First-principles data

formula	space group	system	method	remark	result	measured
ZnTiMg	P4/nmm	-	PET-MAD-S 1.6 (machine-learned potential)	-	average volume per atom 17.7 A^3/atom	-
Al₃Ag₂La	P6/mmm	Al_Ag× defect, 36-atom supercell	DFT-PBEsol	-	N(E) within ~0.4 eV of E_F 0.352 states/eV per atom	-
GaCoFeRu	F4̄3m	Pd_Co defect, sublattice concentration 1/8	BEEF-vdW	-	N(E) within ~0.4 eV of E_F 0.701 states/eV per atom; spin polarization near the Fermi level 11.63 %; total spin moment per cell 35.36 Bohr magnetons; maximum local spin moment 2.845 Bohr magnetons	-
MgRuO4	P21/c	(001) surface, 7.5 Å film	MS0	-	work function φ 5.62 eV	-
Sn₂Ag₂Ba	I4/mmm	La_Ba defect, sublattice concentration 1/5	rev-vdW-DF2	doubtful: it includes the strain energy of another functional's geometry	substitutional energy 0.07 eV	-
Na2AgP	Cmcm	K substituting for Na, 1 in 16	DFT-PBEsol	-	substitutional energy 0.20 eV	-
(1 0 0)-oriented SnAu₂Ba₂ surface	Immm	4.8 Å thick layer	DFT-HSE06	-	calculated direct band gap 0.483 eV	-
BiRu₂Sc	Fm3̄m	-	HSE12s+SOC	-	calculated band gap 0.00 eV	-
In₄Y₃Sr	P4/mmm	-	DFT-r2SCAN	-	unit cell dimension a 5.397 Å; lattice constant c 7.658 Å	-
Sr3CaF8	I4/mmm	Na substituting for Ca, 1 in 4	DFT-HSE06	-	calculated largest spacing between adjacent energy levels near the Fermi level 8.431 eV; calculated ε(lowest unoccupied) − ε(highest occupied) 0.256 eV; total spin moment per cell 1 Bohr magnetons; maximum local spin moment 0.116 Bohr magnetons	-
AlB₃N₄	P4̄3m	Nᵢ× defect, 32-atom supercell, elemental reference states	DFT-PBEsol	-	E_f 4.98 eV	-
SnRh₂Ti	I4/mmm	V_Rh× defect, 32-atom supercell	DFT-PBEsol	doubtful: the average over energy may be far from the value at the Fermi level itself, and can even change the other way	N(E) within ~0.4 eV of E_F 0.504 states/eV per atom	-
Rh₃Np	R3̄m	-	MACE-MPA-0 (machine-learned potential)	-	B_0 213 GPa	-
Sn₄MoNb	I4/mcm	Pb_Sn defect, sublattice concentration 1/16	r2SCAN+SOC	-	N(E) within ~0.4 eV of E_F 0.570 states/eV per atom	-
(0 0 1)-oriented In₄Ni₄Ca₃ surface	I4̄3m	7.7 Å thick layer	DFT-PBEsol	-	specific surface energy 1.23 J m-2	-
HfPdNiAl	P63mc	-	DFT-r2SCAN	-	average volume per atom 15.5 A^3/atom	-
Fe₄HfGe₂	P4₂/mnm	V_Ge× defect, 28-atom supercell	DFT-r2SCAN	-	mean outward relaxation of the nearest neighbours around the defect -0.240 Å; largest host-atom relaxation distance 0.549 Å	-
(0 0 1)-oriented lacunar spinel GaV₄Se₈ surface	F4̄3m	15.1 Å thick layer	r2SCAN+D3(BJ)	-	N(E) within ~0.2 eV of E_F 0.387 states/eV per atom; spin polarization near the Fermi level 70.83 %; maximum local spin moment 1.873 Bohr magnetons	-
wolframite-type MoZnO₄	-	Re_Zn defect, sublattice concentration 1/4	DSH	doubtful	calculated largest spacing between adjacent energy levels near the Fermi level 1.816 eV	undoped MoZnO4 (wolframite, P2/c): band gap = 3.22 eV
WTa₃STe₇	Cm	-	r2SCAN+rVV10	doubtful: the cell's symmetry or starting geometry may have kept it from a lower structure	unit cell dimension a 6.241 Å; b 3.602 Å	-
MgB2S4	I4/m	-	DFT-r2SCAN	-	electron effective mass m* 0.61 m₀	-
Al₂B₃As₃Sb₂	Imm2	-	PET-MAD-S 1.6 (machine-learned potential)	-	ΔE_f 0.08 eV/atom	-
AlFe₄Si₃	P4/mmm	Zn_Al defect, sublattice concentration 1/4	DFT-r2SCAN	-	unit cell dimension a 3.885 Å; lattice constant c 5.512 Å; average distance from the dopant site to its 8 nearest neighbors 2.412 Å; relative change in volume per atom 0.221 %	-
Pd5Sn2	Ibam	(010) surface, 12.5 Å film	DFT-PBEsol	-	work function φ 4.45 eV	-